Computed values

| Crystal | Symmetry | Case | Theory | Remark | Result |
|---|---|---|---|---|---|
| Hg3CdTe4 | P-43m | (110) surface | the study of adsorption in HSE06+D4 (starting from r2SCAN+rVV10's structures) | - | E_ads(O) from HSE06+D4 2.24 eV |
| MgBeTe₂(102) | I-42d | - | the study of adsorption in HSE06+D4 (starting from r2SCAN+rVV10's structures) | - | E_ads(O) from HSE06+D4 0.58 eV; E_ads(S) from HSE06+D4 0.00 eV; difference in adsorption energies ΔE_ads(O) − ΔE_ads(S) from D4-corrected HSE06 0.586 eV |
| Y₂AuGe(111) | Amm2 | - | the study of adsorption in HSE06+D4 (starting from r2SCAN's structures) | - | E_ads(O) from HSE06+D4 -1.70 eV |
| Nb₄SiC₃ MAX phase(0001) | - | - | the study of adsorption in HSE06+D4 (starting from r2SCAN's structures) | - | E_ads(O) from HSE06+D4 -1.977 eV |
| Sc₃Pd₂Hg₃(11-21) | P-62m | - | the study of adsorption in HSE06+D4 (starting from r2SCAN's structures) | - | E_ads(O) from HSE06+D4 -2.33 eV |
| β-NaFeO2-type MgSiN₂(010) | - | - | the study of adsorption in HSE06+D4 (starting from r2SCAN's structures) | - | E_ads(O) from HSE06+D4 1.54 eV; E_ads(S) from HSE06+D4 -0.63 eV; difference in adsorption energies ΔE_ads(O) − ΔE_ads(S) from D4-corrected HSE06 2.169 eV |
| YIrSn(210) | Pnma | - | the study of adsorption in HSE06+D4 (starting from r2SCAN's structures) | - | E_ads(O) from HSE06+D4 -1.14 eV; E_ads(C) from HSE06+D4 3.06 eV; difference in adsorption energies ΔE_ads(C) − ΔE_ads(O) from D4-corrected HSE06 4.20 eV |
| HgZn3Te4 | I-42m | (102) surface | the study of adsorption in HSE06+D4 (starting from r2SCAN+rVV10's structures) | - | E_ads(O) from HSE06+D4 1.90 eV; E_ads(S) from HSE06+D4 0.48 eV; difference in adsorption energies ΔE_ads(O) − ΔE_ads(S) from D4-corrected HSE06 1.416 eV |
| Y₅Ti₃N₈(01-12) | R-3m | - | the study of adsorption in HSE06+D4 (starting from r2SCAN's structures) | on one of two sides that nearly tie | E_ads(O) from HSE06+D4 -0.78 eV |
| Nb4SiC2 | Cmcm | (130) surface | the study of adsorption in HSE06+D4 (starting from r2SCAN's structures) | - | E_ads(O) from HSE06+D4 -2.24 eV |
| orthorhombic SrGe₂(210) | - | - | the study of adsorption in HSE06+D4 (starting from r2SCAN+rVV10's structures) | - | E_ads(O) from HSE06+D4 -0.22 eV; E_ads(S) from HSE06+D4 -1.07 eV; difference in adsorption energies ΔE_ads(O) − ΔE_ads(S) from D4-corrected HSE06 0.854 eV |
| Ta₄CoBe(211) | I422 | - | the study of adsorption in HSE06+D4 (starting from r2SCAN's structures) | on one of two sides that nearly tie | E_ads(O) from HSE06+D4 -2.726 eV |